Simulation summary

Compound & Space group & Case & Theory & Remark & Result \\
\hline
Sn2Sb2O5 & C2221 & - & r²SCAN+rVV10 & - & density 6.52 g/cm^3; energy relative to competing phases 45 meV per atom; atomisation energy per atom 4.50 eV/atom; Fermi-level density of states 0.02 per eV per atom \\
Ba3Ir2O9 & R-3c & (01-12) surface & r²SCAN & - & surface energy per unit area 0.51 J m⁻² \\
Ba3Ca2O5 & P-3m1 & - & r²SCAN & - & density 5.36 g/cm^3; energy relative to competing phases 111 meV per atom; atomisation energy per atom 5.28 eV/atom \\
zinc indium aluminum nitride Zn$_3$InAlN$_4$ & Pc & - & r²SCAN & - & calculated minimum direct band gap 0.11 eV \\
BeP2S6 & I-42d & - & r²SCAN & - & bulk modulus B 30 GPa \\
barium manganese hafnium oxide Ba$_4$Mn$_2$Hf$_2$O$_{11}$ & P4$_2$/mmc & - & HSE & - & calculated band gap E$_g$ 2.09 eV \\
titanium ruthenium boride TiRu$_3$B$_2$ & Pnma & spin-unpolarized & r²SCAN & - & mean atomic volume 11.2 Å3/atom \\
ditungsten trinitride (W$_2$N$_3$) & P$\bar{6}$2m & - & r²SCAN & - & calculated band gap E$_g$ 0.00 eV \\
Ni5SnO4(BO3)2 & Pnma & - & r²SCAN+U & - & density 5.63 g/cm^3; energy relative to competing phases -23 meV per atom \\
Hf3P2S3 & Cmcm & - & r²SCAN+rVV10 & - & mean atomic volume 23.1 Å3/atom \\
TaAsTe & Immm & - & r²SCAN & - & bulk modulus B 104 GPa \\
aluminum tin silicide Al$_2$SnSi$_2$ & Pmma & - & r²SCAN & - & calculated band gap E$_g$ 0.00 eV \\
Sr-Cu-In compound SrCuIn$_5$ & P4/mmm & - & r²SCAN & - & calculated band gap E$_g$ 0.00 eV \\
ZnPd$_2$SiO$_5$ & P222$_1$ & spin-unpolarized & r²SCAN & - & density 5.79 g/cm^3; atomisation energy per atom 4.76 eV/atom; Fermi-level density of states 0.083 per eV per atom \\
copper aluminum arsenide Cu$_3$AlAs$_2$ & I$\bar{4}$2d & - & r²SCAN+rVV10 & - & net magnetization 0.00 μB per atom \\
magnesium gallium telluride Mg$_4$Ga$_6$Te$_{13}$ & I$\bar{4}$3m & - & r²SCANh & - & net magnetization 0.00 μB per atom \\
barium titanium oxide BaTiO & P4/nmm & - & r²SCAN & - & mean atomic volume 20.9 Å3/atom \\
aluminum hafnium selenide Al$_2$HfSe$_5$ & P3m1 & - & r²SCAN+rVV10 & - & mean atomic volume 23.9 Å3/atom \\
potassium ferrite (KFeO$_2$) & Cc & - & r²SCAN+U & - & net magnetization 0.00 μB per atom \\
lithium titanium telluride Li$_2$Ti$_2$Te$_3$ & P6$_3$/mmc & - & r²SCAN & - & bulk modulus B 44 GPa \\
lanthanum nickel silicide La$_2$NiSi & Amm2 & (013) surface, spin-unpolarized & r²SCAN & - & surface energy per unit area 0.96 J m⁻² \\
spinel V$_3$O$_4$ & - & - & r²SCAN & - & mean atomic volume 10.7 Å3/atom \\
Cu3Ge2Os2O12 & Pn-3 & - & r²SCAN+U & - & shear modulus 122 GPa; Young's modulus E 314 GPa \\
tantalum vanadium nitride Ta$_2$VN$_5$ & Cmc2$_1$ & - & r²SCAN & - & net magnetization 0.00 μB per atom \\
BiRuTaO7 & P1 & - & r²SCAN+rVV10 & - & mean atomic volume 12.5 Å3/atom \\
indium chromium sulfide InCrS$_2$ & P6$_3$/mmc & - & r²SCAN & - & mean atomic volume 19.9 Å3/atom \\
AlIBr$_2$ & P3$_1$12 & - & r²SCAN & - & E$_{form}$ -0.92 eV/atom \\
CaAuAs & P63/mmc & - & r²SCAN & - & shear modulus 32 GPa; Young's modulus E 84 GPa \\
yttrium rhodium tungsten oxide YRhW$_3$O$_{12}$ & R$\bar{3}$ & start: HSE06 & derived from G₀W₀@HSE06 & - & G0W0 correction to the HSE06 band gap 0.95 eV \\
Co2GeS4 & I-42m & - & r²SCAN & - & density 3.75 g/cm^3; energy relative to competing phases 17 meV per atom; atomisation energy per atom 4.06 eV/atom \\
Na2TeI6 & Fddd & - & diffusion Monte Carlo on cohesion (with LDA's fixed nodes, against r²SCAN+rVV10) & - & diffusion Monte Carlo correction to the cohesive energy -0.12 eV/atom \\
Ho3Mn6Fe7B2 & P6/mmm & - & r²SCAN & 4f moments left out; the magnetic order is undecided & max. atomic moment 2.90 μB; saturation magnetic polarisation J$_s$ 1.55 T; absolute spin polarisation at the Fermi level 55 %; ferromagnetic stabilization energy relative to the lowest competing magnetic order 1 meV per magnetic atom \\